POBr [P4/nmm, #129]
functional: LDA
remark: doubtful: it includes the strain energy of another functional's geometry
formation energy: -0.8 eV per atom

Bi3SbSi2O10 [P1]
functional: PBEsol
formation energy: -1.9 eV per atom

AgTaWMo intermetallic [Pm, #6]
functional: TM
remark: doubtful: it includes the strain energy of another functional's geometry
formation energy: 0.3 eV per atom

strontium palladium antimonide SrPd2Sb [R-3m, #166]
functional: HSE06
formation energy: -0.9 eV per atom

Y2ZnCo3 [R-3m]
functional: PBEsol
formation energy: -0.2 eV per atom

lanthanum aluminum selenide LaAlSe2 [P21, #4]
functional: PET-MAD-S 1.6 (machine-learned potential)
formation energy: -1.5 eV per atom

ordered ZnS0.25Te0.75 [P3m1, #156]
functional: PET-MAD-S 1.6 (machine-learned potential)
formation energy: -0.6 eV per atom

Sr2CuO2Cl [R-3m, #166]
functional: optB88-vdW
formation energy: -2.6 eV per atom

Cd2Si2P3Sb [C2, #5]
functional: LDA
formation energy: -0.1 eV per atom

ZnHfSiO5 [C2/c, #15]
functional: SevenNet-0+D3(BJ) (machine-learned potential)
formation energy: -2.8 eV per atom

Au2Al intermetallic [P-62m, #189]
functional: HSE06
formation energy: -0.3 eV per atom
experiment: Au2Al (γ): formation enthalpy -104.7 kJ/mol

ScAgSe2 [P-421m]
functional: LDA
formation energy: -1.1 eV per atom

Lu2Ni2Al [Immm]
functional: r2SCAN
formation energy: -0.6 eV per atom

In7As2Bi5 [R3m]
functional: r2SCAN
formation energy: -0.1 eV per atom

scandium tin telluride Sc3SnTe2 [Immm, #71]
functional: r2SCAN
formation energy: -1.2 eV per atom

YScZnAg intermetallic [F-43m, #216]
functional: rSCAN
formation energy: -0.3 eV per atom

YInSe3 [R3c]
functional: BEEF-vdW
formation energy: -1.1 eV per atom

zirconium cobalt silicide ZrCo3Si2 [P6/mmm, #191]
functional: r2SCAN
formation energy: -0.6 eV per atom

Ga5P2As3 [I-4m2]
functional: vdW-DF2
formation energy: -0.4 eV per atom

VMoSe2Te2 [P-6m2, #187]
functional: r²SCAN+rVV10
formation energy: -0.5 eV per atom

orthorhombic indium vanadate
functional: SCAN
remark: doubtful: it includes the strain energy of another functional's geometry
formation energy: -2.3 eV per atom

strontium platinum hydride SrPtH2 [R-3m, #166]
functional: PBEsol
formation energy: -0.6 eV per atom

TiNb4 intermetallic [R-3m, #166]
functional: MACE-MPA-0 (machine-learned potential)
formation energy: 0.0 eV per atom

ordered Ga0.625In0.375Sb [P3m1, #156]
functional: r²SCAN+rVV10
formation energy: -0.2 eV per atom